Calculated properties

With transition-state theory on RPBE, we obtain for a single Mg adatom at a close-packed step of Ni(100) (remark: the same calculation in r2SCAN+rVV10 missed its lab check on barriers) a step-down hop rate per path at 25 °C of 380 s⁻¹, a step-down hop rate per path at 100 °C of 42000 s⁻¹, a step-down hop rate per path at 250 °C of 8.8e+06 s⁻¹ and a step-down hop rate per path at 400 °C of 1.7e+08 s⁻¹.
Calculations on interstitial O near the interface of amorphous Al2O3 on monolayer MoS2 (0.4 Å into the monolayer MoS2 from interface 1, bonded to 1 S at charge 0, bonded to 2 Al + 1 H at charge -2, Fermi level at the VBM of monolayer MoS2, against O2 molecules) with HSE06+D3(BJ) (remark: one site in one model; the defect moves or rebonds away from this site; its depth differs with its charge; not checked against measurements) yield a formation energy of the defect with charge q = -1 of 2.86 eV and a formation energy of the defect with charge q = -2 of 4.23 eV.
With r²SCAN+rVV10, we obtain for a surface Cu atom (bonded to 9 Cu, and to I and In of the adsorbate; level with the adsorbate-free surface's top heavy atom) beside reacted InI3 (split into In (on Cu) and 3 × I (on Cu)) on clean (111) surface of copper (surface coverage 1.14 nm⁻²) (remark: other products may be lower) a smallest bonded Cu–Cu distance of 2.49 Å, a d_max(Cu–Cu) of 2.55 Å, a Cu–I(ads) bond length of 2.82 Å and a Cu–In(ads) bond length of 2.93 Å.
With HSE06 on r²SCAN geometries, we obtain for an In atom (bonded to 5 O at 2.06 to 2.30 Å) in amorphous In2O3 (no defects, quench #5) (remark: such values missed their lab check, which had only other elements; a learned potential made the glass) a nuclear quadrupole interaction constant C_Q(¹¹⁵In) of 214 MHz.
Calculations on Mo on V's site in V2AlC [P63/mmc] with PBEsol on r²SCAN geometries (remark: not checked against measurements) yield a solution energy of Mo relative to bulk Mo and bulk V of 0.63 eV.
With r²SCAN+rVV10 on rev-vdW-DF2 geometries, we obtain for an ordered monolayer of the phosphonic acid C6H7O3P (R-PO(OH)2 → RPO3H* + ½ H2, R = phenyl) on clean ZrN(100) surface (3.18 molecules per square nanometre, with 1 in the computational cell) (remark: not checked against measurements) an average reaction energy per adsorbate (uncoated surface and gas as reference, negative = favourable) of -4.46 eV and a work function of the bare surface of 2.28 eV.
Calculations on an O atom (bonded to 2 Ga and 1 Zn; to 2 Ga without the defect; 3.54 Å from the defect) at interstitial H (charge -1; as a hydroxyl; nearest metals Ga at 2.3 Å, Ga at 2.5 Å, Ga at 2.5 Å, Ga at 2.9 Å and In at 3.3 Å) in amorphous InGaZnO_x (In/Ga/Zn molar ratio 1/4/1) with r2SCAN meta-GGA (remark: such values missed their lab check; a learned potential made the glass; metals trap two of the electrons, and in HSE06 such forms are almost never as stable as charge +1; includes a lasting rearrangement of the glass) yield a ¹⁷O quadrupolar coupling constant C_Q of 5.19 MHz and an asymmetry parameter η of the electric field gradient tensor of 0.54.
With RPBE//rev-vdW-DF2, we obtain for the reaction Rh(CH2CHCHCH2)(Cp)* → Rh(cyclo[CCHCHCHCH])(CH2CHCHCH2)* + H* on Rh(111) precovered with 12.7 H per nm² (1.57 nm² cell) (remark: an adsorbate's ring lies on the surface, and has nearly left its metal; an adsorbed state may be short-lived; the barrier may be too high, as the path starts above the reactants' lowest state; the reactant is unbound in this method, so this means little) an activation barrier relative to the adsorbed reactant of 0.97 eV.
With rev-vdW-DF2, we obtain for cleavage of AlBrI3* into AlI3* + Br* on a D0₂₃ ZrAl3(110) slab terminated by Al (remark: this method puts whole depositions too far uphill) a ΔE_rxn (species adsorbed separately) of -1.21 eV.
With PBEsol ΔSCF on r²SCAN+rVV10 geometries, we obtain for a surface Ta atom (bonded to 5 N, and to Cl and Ta of the adsorbate; 0.5 Å below the adsorbate-free surface's top heavy atom; one of 2 alike) beside intact adsorbed TaCl5 on clean c-TaN(100) with a distorted structure (surface coverage 0.65 nm⁻²) (remark: its lab check passed, but had no case like this; the thin slab distorts; the surface is metastable, as it has a lower form; the slab is probably too thin, so it may be 0.4 eV off) a Ta 4f7/2 CLS relative to the substrate component of -0.19 eV.
With LC-ωPBE-D3(BJ)/SMD//B3LYP-D4, we obtain for the breaking of the Ti-O bond in a cluster model of TiO2, Ti(OH)3-OTi(OH)3, on reaction with HCl in the aqueous phase (1 M pre-complexed etchant, +3 explicit H2O, new metal-ligand bond forms first) (remark: this method missed its lab check; includes the metal's uptake of water; the metal may hold too few waters; forms with a further bridge, which can be much lower, were left out) a ΔGRC relative to isolated reactants (T = 25 °C) of -31.7 kJ mol⁻¹, an activation free energy from the separated reactants to the first transition state (Ti–Cl bond formation) at 25 °C of -14.6 kJ mol⁻¹, a Gibbs energy with respect to the infinitely separated reactants of the intermediate with the bond intact and a new group other than water coordinated to the metal at 25 °C of -22.3 kJ mol⁻¹, a free energy of the second transition state (Ti–O bond breaking) relative to the isolated reactants at 25 °C of 7.5 kJ mol⁻¹ and a Gibbs free energy of the product complex relative to the separated reactants at 25 °C of -0.8 kJ mol⁻¹.
Calculations on F2 on bare tetragonal rutile TiO2(110) (coverage 0.87 per nm², reacted: split into 2 × F (on Ti), 1 F-F bond opened) with rev-vdW-DF2//r²SCAN+rVV10 (remark: not checked against measurements; depends on the slab's thickness; other products may be lower) yield an E_ads for reactive adsorption from the gas phase (negative if exothermic) of -3.19 eV.
Calculations on Pd_Si in CoSi2(111) (Si termination, depth 6.1 Å) with BEEF-vdW on rescaled rev-vdW-DF2 geometries (remark: the same calculation in rev-vdW-DF2 missed its lab check on pure metals; the thin clean slab is slightly more stable with its upper planes slid) yield a Pd-for-Si substitution energy vs. solid palladium and silicon of 0.87 eV.
Calculations on a Pd dopant on an Al site in rhombohedral perovskite lanthanum aluminate with HSE06 hybrid DFT yield a ZPL (e⁻ capture at q = +1) of 2.85 eV, a relaxation energy for electron capture in charge state +1 of 1.36 eV, a mean phonon energy ħω for electron capture at q = +1 of 85 meV, a HR factor S, lower limit (e⁻ capture, charge state +1) of 16.1, a classical ΔEb for nonradiative electron capture at charge +1 of 0.41 eV and an Eem (radiative e⁻ capture, initial charge +1) of 1.49 eV.
Calculations on V_O near the interface of amorphous HfO2 deposited on monolayer MoS2 (2.2 Å from interface 2 in a-HfO2, coordinated by 3 Hf) with r²SCAN+rVV10 (remark: one site in one model; shallow levels aren't counted; a lower structure may be missing) yield an equilibrium defect charge for any Fermi-level position within the band gap of monolayer MoS2 of 2 e.
Calculations on substitutional Se adjacent to a H interstitial in diamond cubic silicon [Fd-3m] (charge 0, spin 1/2, about C3v symmetry, nucleus: Si with 4 Si at 2.36 Å, 5.86 Å from the atom with the most spin, mean of 6 alike) with r²SCAN on HSE06 geometries (remark: the cell is far too small for this state; the isotropic part lacks core polarization) yield a ²⁹Si isotropic hyperfine coupling constant of -14.7 MHz and a ²⁹Si dipolar hyperfine coupling T (A∥ = a_iso + 2T) of -0.58 MHz.
With r²SCAN molecular dynamics, we obtain for the recoil ejection of F from the surface of AlN(0001) with three F for every four top Al atoms (one trajectory with 8.022 eV imparted along the outward normal to the topmost atom, F, held to the surface by 1 F-Al bond, 1.00 nm² surface cell at 0 K) (remark: the fragment may still share charge with the slab where its flight was stopped) an instantaneous Ek of F in the surface-normal direction at 6.18 fs of 6.48 eV, an instantaneous Ek of F in the surface-normal direction at 13.32 fs of 4.62 eV, an instantaneous Ek of F in the surface-normal direction at 20.29 fs of 3.46 eV, an instantaneous Ek of F in the surface-normal direction at 30.09 fs of 2.46 eV and an instantaneous Ek of F in the surface-normal direction at 41.41 fs of 1.97 eV.
Calculations on a 4-atom Sn cluster on a free monolayer of MoS2, with one top S in 16 missing (lowest form found, unreacted with the surface) with DFT (PBEsol) (remark: the same calculation in r2SCAN+rVV10 missed its lab check; each separated part has a vacancy of its own; the flat form isn't level) yield a cluster binding energy per atom vs. separated adatoms on the surface (positive = bound) of -0.44 eV, an adatom detachment energy (one atom, final state an isolated adatom) of -0.45 eV and a binding energy relative to separate adsorbed clusters of 2 and 2 atoms (positive if bound) of -0.95 eV.
Calculations on the ligand transfer F* + TiCl4 → Cl* + TiFCl3, which hands Cl to a top Ca atom (originally bonded to 7 F) on CaF2(111) (1.52 nm² cell) with transition-state theory on RPBE//r²SCAN+rVV10 (remark: r2SCAN+rVV10 missed its lab check on barriers; a higher saddle may lie on the way) yield a common logarithm of the reaction frequency per free site in s⁻¹ at 150 °C, gas supplied at 1 Torr of -15.3, a common logarithm of the reaction frequency per free site in s⁻¹ at 250 °C, gas supplied at 1 Torr of -12.4 and a common logarithm of the reaction frequency per free site in s⁻¹ at 350 °C, gas supplied at 1 Torr of -10.4.
With PBEsol on HSE06 geometries, we obtain for a vanadium dopant on a B site in c-boron nitride (charge 0, spin 1, about Td symmetry, nucleus: B with 4 N at 1.56 Å, 3.61 Å from the atom with the most spin, mean of 6 alike) an isotropic hyperfine parameter a for ¹¹B of 0.16 MHz, an A_dip(¹¹B) (A∥ = A_iso + 2A_dip) of 0.57 MHz, a nuclear quadrupole coupling constant of ¹¹B of -0.05 MHz and a Voronoi spin population of the atom of 0.000 electrons.
Calculations on gaseous V(NMe2)3 (name: tris(dimethylamido)vanadium) with G0W0@ωB97X-D3(BJ)//ωB97X-D3(BJ) (remark: not checked against measurements) yield a negative of the energy of occupied level 7 relative to vacuum, counted from the highest, degenerate levels grouped of 8.5 eV, a negative of the energy of occupied level 8 relative to vacuum, counted from the highest, degenerate levels grouped of 8.5 eV, a negative of the energy of occupied level 9 relative to vacuum, counted from the highest, degenerate levels grouped of 10.7 eV, a negative of the energy of occupied level 10 relative to vacuum, counted from the highest, degenerate levels grouped of 11.1 eV, a negative of the energy of occupied level 11 relative to vacuum, counted from the highest, degenerate levels grouped of 11.2 eV and a negative of the energy of occupied level 12 relative to vacuum, counted from the highest, degenerate levels grouped of 12.8 eV.
With r²SCAN ΔSCF on r²SCAN+rVV10 geometries, we obtain for an Al atom (bonded to 3 C, and to O of the surface) of intact adsorbed AlMe3 on amorphous HfO2 bearing 6.7 fluorine atoms per square nanometer (surface coverage 0.84 nm⁻²) (remark: not checked against measurements; one small patch, and a learned potential made the glass; the surface is metastable, as it has a lower form) an Al 2p3/2 chemical shift referenced to Al bonded to 3 C in trimethylaluminum (TMA) vapor of -1.07 eV, an initial-state effect on the Al 2p3/2 CLBE shift, referenced to Al bonded to 3 C in AlMe3 vapor of 0.38 eV and a final-state (screening) contribution to the Al 2p3/2 core-level shift relative to Al bonded to 3 C in gaseous AlMe3 of -1.45 eV.
With DFT-LDA, we obtain for non-polar orthorhombic HfO2 (space group Pbcn) co-doped with 6.25 cat.% Mg and 12.5 cat.% Nb (fully relaxed, single Hf26Nb4Mg2O64 SQS) (remark: not checked against measurements) a calculated band-gap energy (counting any defect levels) of 3.39 eV.
Calculations on the band of the C-C stretch of CH3 bonded to C (mixed with the rock of CH3 bonded to C; bend of CH bonded to two C and Ru; one mode per cell) at the reacting site after the step Ru(EtCp)2 → C14H17Ru* + H* (Ru(EtCp)2 dissociates at a C-H bond of an ethyl's CH3) on iridium(111) carrying a quarter monolayer of oxygen in fcc hollows, (2×2) (supercell cross-section 1.0 nm²) with DFT (PBEsol) (remark: such values missed their lab check in r2SCAN+rVV10; the product may have lower forms) yield a vibrational frequency in the harmonic approximation of 963 cm-1.